Calculated properties

Calculations on MgLaLuO4 [I4mm] (at 12 GPa) with DFT-r2SCAN yield a V/N of 11.7 Å³/atom.
Calculations on a sheet of SnO (-1.5% uniaxial strain along a shortest lattice vector) with DFT-PBEsol (remark: doubtful) yield a hole conductivity effective mass (directional harmonic mean) of 3.933 m_e.
With SevenNet-l3i5 (machine-learned potential), we obtain for Na2LiNbO4 [P-6m2] a ΔH_f of -1.78 eV atom⁻¹.
Calculations on Al2SeS [P3m1] (P3m1 order with 33% unlike pairs) with MACE-MPA-0 (machine-learned potential) (remark: doubtful: it includes the strain energy of another functional's geometry) yield an E − E(P-6m2 order, 33% unlike pairs) of 0.162 meV atom⁻¹.
Calculations on TaNbAsP [Imm2] with DFT-PBE (remark: doubtful) yield a Fermi-surface average of v_F of 3.143 10⁵ m/s.
With DFT (LDA), we obtain for SnSi7 [P21/m, monoclinic] (uniaxial strain ε = -0.8% along [001]) a unit-cell edge length a of 6.839 Å, a cell parameter along the b axis of 3.865 Å, a cell length c of 12.96 Å, a density ρ of 3.101 g/cm^3, a ⟨d_NN⟩ of 2.363 Å and a shortest Sn–neighbor distance in the first coordination shell of 2.481 Å.
Calculations on Cd3HgS2Se2 [Pmm2] (+0.75% biaxial strain in the (100) plane) with mBJ+SOC yield a calculated band gap E_g of 1.49 eV.
Calculations on a freestanding sheet of InAsS4 (biaxial in-plane strain ε = +1%) with MACE-MPA-0 (machine-learned potential) yield a strain energy per atom of 1.501 meV atom⁻¹ and an avg. in-plane σ_2D (tension > 0) of 0.622 N/m.
With DFT-PBE, we obtain for cubic Li3Bi (under biaxial strain of +2.4% in the (001) plane) a minimum optical phonon frequency ω_min at the Γ point (imaginary modes negative) of 144.0 cm-1.
Calculations on Y2NAs [P3m1, trigonal] with DFT-PBEsol yield a V/N of 24.0 Å³/atom.
With DFT (LDA), we obtain for AgNO2 [Imm2, orthorhombic] (uniaxial strain ε = +2.4% along [100]) an effective mass of electrons of 1.45 m_e.
Calculations on Pb2ZrHfO6 [Pmm2, orthorhombic] (uniaxial strain ε = -0.8% along [001]) with DFT-PBE yield a maximum distance from O to its first-shell neighbors of 2.116 Å and an avg. transverse strain ε_T of 0.224 %.